Simulation summary

1. SrPd$_{2}$BiP (I4mm, tetragonal): MACE-MPA-0 (machine-learned potential) lowest optical phonon frequency at Γ (imaginary shown as negative) -55.95 1/cm
2. CdHgZnS$_{3}$ (P3m1, trigonal): Stillinger-Weber (force field) lowest optical phonon frequency at Γ (imaginary shown as negative) 56.38 1/cm